Computed values

With r²SCAN, we obtain for NiZr$_{2}$Se$_{4}$ (C2/m) a Drude plasma frequency of 1.33 eV, an rms Fermi velocity ⟨v_F²⟩^(1/2) of 2.42 ×10⁵ m/s, a ρ$_{0λ}$ product of 74.4 ×10⁻¹⁶ Ω m², a minimum plasma energy ħω_p of 0.98 eV, an ω$_{p}$,max of 1.62 eV and a resistivity scaling figure of merit ρλ for the best axis of 52.2 ×10⁻¹⁶ Ω m².

With r²SCAN, we obtain for WPd6Al (P4/mmm) a Drude plasma frequency of 3.16 eV, an rms Fermi velocity ⟨v_F²⟩^(1/2) of 3.31 ×10⁵ m/s, a ρ$_{0λ}$ product of 18.4 ×10⁻¹⁶ Ω m², a minimum plasma energy ħω_p of 2.54 eV, an ω$_{p}$,max of 3.43 eV and a resistivity scaling figure of merit ρλ for the best axis of 15.1 ×10⁻¹⁶ Ω m².

Calculations on ordered CoPtGe$_{0.5}$Si$_{0.5}$ (P4mm) with r²SCAN yield a Drude plasma frequency of 3.36 eV, an rms Fermi velocity ⟨v_F²⟩^(1/2) of 3.39 ×10⁵ m/s, a ρ$_{0λ}$ product of 16.4 ×10⁻¹⁶ Ω m², a minimum plasma energy ħω_p of 2.95 eV, an ω$_{p}$,max of 3.55 eV and a resistivity scaling figure of merit ρλ for the best axis of 14.1 ×10⁻¹⁶ Ω m².

Calculations on YPd$_{2}$F$_{8}$ (C2/m) with r²SCAN yield a Drude plasma frequency of 1.78 eV, an rms Fermi velocity ⟨v_F²⟩^(1/2) of 4.07 ×10⁵ m/s, a ρ$_{0λ}$ product of 62.9 ×10⁻¹⁶ Ω m², a minimum plasma energy ħω_p of 0.04 eV, an ω$_{p}$,max of 3.08 eV and a resistivity scaling figure of merit ρλ for the best axis of 21.0 ×10⁻¹⁶ Ω m².

Calculations on WMo3B4 (Amm2) with r²SCAN yield a Drude plasma frequency of 6.42 eV, an rms Fermi velocity ⟨v_F²⟩^(1/2) of 6.26 ×10⁵ m/s, a ρ$_{0λ}$ product of 7.91 ×10⁻¹⁶ Ω m², a minimum plasma energy ħω_p of 5.93 eV, an ω$_{p}$,max of 7.07 eV and a resistivity scaling figure of merit ρλ for the best axis of 6.48 ×10⁻¹⁶ Ω m².

With r²SCAN, we obtain for Sc$_{8}$Ru$_{2}$Ga (Imm2) a Drude plasma frequency of 1.64 eV, an rms Fermi velocity ⟨v_F²⟩^(1/2) of 1.74 ×10⁵ m/s, a ρ$_{0λ}$ product of 34.0 ×10⁻¹⁶ Ω m², a minimum plasma energy ħω_p of 1.03 eV, an ω$_{p}$,max of 1.89 eV and a resistivity scaling figure of merit ρλ for the best axis of 25.1 ×10⁻¹⁶ Ω m².

With r²SCAN, we obtain for Cu4GaAl (C2/m) a Drude plasma frequency of 7.96 eV, an rms Fermi velocity ⟨v_F²⟩^(1/2) of 11.8 ×10⁵ m/s, a ρ$_{0λ}$ product of 9.42 ×10⁻¹⁶ Ω m², a minimum plasma energy ħω_p of 7.08 eV, an ω$_{p}$,max of 8.52 eV and a resistivity scaling figure of merit ρλ for the best axis of 8.60 ×10⁻¹⁶ Ω m².

With r²SCAN, we obtain for AmSeS (P21/c) a Drude plasma frequency of 3.21 eV, an rms Fermi velocity ⟨v_F²⟩^(1/2) of 2.83 ×10⁵ m/s, a ρ$_{0λ}$ product of 22.5 ×10⁻¹⁶ Ω m², a minimum plasma energy ħω_p of 1.41 eV, an ω$_{p}$,max of 4.03 eV and a resistivity scaling figure of merit ρλ for the best axis of 19.0 ×10⁻¹⁶ Ω m².

With r²SCAN, we obtain for ScMn$_{3}$Pt$_{12}$ (P4/mmm) a Drude plasma frequency of 4.68 eV, an rms Fermi velocity ⟨v_F²⟩^(1/2) of 4.11 ×10⁵ m/s, a ρ$_{0λ}$ product of 10.4 ×10⁻¹⁶ Ω m², a minimum plasma energy ħω_p of 4.28 eV, an ω$_{p}$,max of 4.87 eV and a resistivity scaling figure of merit ρλ for the best axis of 9.77 ×10⁻¹⁶ Ω m².

With r²SCAN, we obtain for Y$_{3}$CoCu (C2/m) a Drude plasma frequency of 1.71 eV, an rms Fermi velocity ⟨v_F²⟩^(1/2) of 1.77 ×10⁵ m/s, a ρ$_{0λ}$ product of 31.8 ×10⁻¹⁶ Ω m², a minimum plasma energy ħω_p of 1.31 eV, an ω$_{p}$,max of 2.22 eV and a resistivity scaling figure of merit ρλ for the best axis of 18.3 ×10⁻¹⁶ Ω m².

With r²SCAN, we obtain for Pt$_{9}$Cu$_{2}$In (P4/mmm) a Drude plasma frequency of 4.68 eV, an rms Fermi velocity ⟨v_F²⟩^(1/2) of 3.89 ×10⁵ m/s, a ρ$_{0λ}$ product of 9.70 ×10⁻¹⁶ Ω m², a minimum plasma energy ħω_p of 4.18 eV, an ω$_{p}$,max of 4.91 eV and a resistivity scaling figure of merit ρλ for the best axis of 8.77 ×10⁻¹⁶ Ω m².

Calculations on Rh$_{2}$CuIn (Fm$\bar{3}$m) with r²SCAN yield a Drude plasma frequency of 6.00 eV, an rms Fermi velocity ⟨v_F²⟩^(1/2) of 5.29 ×10⁵ m/s and a ρ$_{0λ}$ product of 7.93 ×10⁻¹⁶ Ω m².

Calculations on YMg$_{14}$Bi (Amm2) with r²SCAN yield a Drude plasma frequency of 3.91 eV, an rms Fermi velocity ⟨v_F²⟩^(1/2) of 5.95 ×10⁵ m/s, a ρ$_{0λ}$ product of 20.9 ×10⁻¹⁶ Ω m², a minimum plasma energy ħω_p of 3.04 eV, an ω$_{p}$,max of 4.35 eV and a resistivity scaling figure of merit ρλ for the best axis of 17.2 ×10⁻¹⁶ Ω m².

Calculations on Cu4Zn5Si (C2/m) with r²SCAN yield a Drude plasma frequency of 6.57 eV, an rms Fermi velocity ⟨v_F²⟩^(1/2) of 9.18 ×10⁵ m/s, a ρ$_{0λ}$ product of 11.1 ×10⁻¹⁶ Ω m², a minimum plasma energy ħω_p of 6.05 eV, an ω$_{p}$,max of 7.29 eV and a resistivity scaling figure of merit ρλ for the best axis of 9.71 ×10⁻¹⁶ Ω m².

Calculations on Mg16Al12Sb (Cm) with r²SCAN yield a Drude plasma frequency of 3.47 eV, an rms Fermi velocity ⟨v_F²⟩^(1/2) of 5.24 ×10⁵ m/s, a ρ$_{0λ}$ product of 23.9 ×10⁻¹⁶ Ω m², a minimum plasma energy ħω_p of 3.39 eV, an ω$_{p}$,max of 3.57 eV and a resistivity scaling figure of merit ρλ for the best axis of 22.3 ×10⁻¹⁶ Ω m².

With r²SCAN, we obtain for Mg3Ir4Ge4 (Immm) a Drude plasma frequency of 3.72 eV, an rms Fermi velocity ⟨v_F²⟩^(1/2) of 5.67 ×10⁵ m/s, a ρ$_{0λ}$ product of 22.4 ×10⁻¹⁶ Ω m², a minimum plasma energy ħω_p of 3.44 eV, an ω$_{p}$,max of 4.15 eV and a resistivity scaling figure of merit ρλ for the best axis of 20.3 ×10⁻¹⁶ Ω m².

With r²SCAN, we obtain for Ti$_{2}$VZn (P4/mmm) a Drude plasma frequency of 1.88 eV, an rms Fermi velocity ⟨v_F²⟩^(1/2) of 2.00 ×10⁵ m/s, a ρ$_{0λ}$ product of 30.6 ×10⁻¹⁶ Ω m², a minimum plasma energy ħω_p of 1.53 eV, an ω$_{p}$,max of 2.03 eV and a resistivity scaling figure of merit ρλ for the best axis of 27.1 ×10⁻¹⁶ Ω m².

Calculations on Pt$_{2}$CdSi (Pmmn) with r²SCAN yield a Drude plasma frequency of 6.04 eV, an rms Fermi velocity ⟨v_F²⟩^(1/2) of 9.41 ×10⁵ m/s, a ρ$_{0λ}$ product of 13.4 ×10⁻¹⁶ Ω m², a minimum plasma energy ħω_p of 4.88 eV, an ω$_{p}$,max of 7.06 eV and a resistivity scaling figure of merit ρλ for the best axis of 9.69 ×10⁻¹⁶ Ω m².

Calculations on MgNiPt$_{4}$Ga$_{2}$ (P4/mmm) with r²SCAN yield a Drude plasma frequency of 3.10 eV, an rms Fermi velocity ⟨v_F²⟩^(1/2) of 5.02 ×10⁵ m/s, a ρ$_{0λ}$ product of 30.1 ×10⁻¹⁶ Ω m², a minimum plasma energy ħω_p of 2.66 eV, an ω$_{p}$,max of 3.84 eV and a resistivity scaling figure of merit ρλ for the best axis of 22.4 ×10⁻¹⁶ Ω m².

With r²SCAN, we obtain for CoRh$_{3}$ (Pm$\bar{3}$m) a Drude plasma frequency of 6.76 eV, an rms Fermi velocity ⟨v_F²⟩^(1/2) of 4.78 ×10⁵ m/s, a ρ$_{0λ}$ product of 5.83 ×10⁻¹⁶ Ω m² and a transport spin polarization P$_{t}$ of 3 %.

With r²SCAN, we obtain for Pd$_{8}$Sn$_{2}$B (Immm) a Drude plasma frequency of 5.24 eV, an rms Fermi velocity ⟨v_F²⟩^(1/2) of 6.82 ×10⁵ m/s, a ρ$_{0λ}$ product of 12.7 ×10⁻¹⁶ Ω m², a minimum plasma energy ħω_p of 4.24 eV, an ω$_{p}$,max of 5.79 eV and a resistivity scaling figure of merit ρλ for the best axis of 10.4 ×10⁻¹⁶ Ω m².

Calculations on Y2Ni4InGa3 (P-4m2) with r²SCAN yield a Drude plasma frequency of 4.61 eV, an rms Fermi velocity ⟨v_F²⟩^(1/2) of 4.36 ×10⁵ m/s, a ρ$_{0λ}$ product of 11.1 ×10⁻¹⁶ Ω m², a minimum plasma energy ħω_p of 3.80 eV, an ω$_{p}$,max of 4.97 eV and a resistivity scaling figure of merit ρλ for the best axis of 9.48 ×10⁻¹⁶ Ω m².

With r²SCAN, we obtain for Cu3GaS4 (I-42m) a Drude plasma frequency of 3.58 eV, an rms Fermi velocity ⟨v_F²⟩^(1/2) of 3.39 ×10⁵ m/s and a ρ$_{0λ}$ product of 14.6 ×10⁻¹⁶ Ω m².

Calculations on MgNiPtIn (F$\bar{4}$3m) with r²SCAN yield a Drude plasma frequency of 6.76 eV, an rms Fermi velocity ⟨v_F²⟩^(1/2) of 7.56 ×10⁵ m/s and a ρ$_{0λ}$ product of 8.35 ×10⁻¹⁶ Ω m².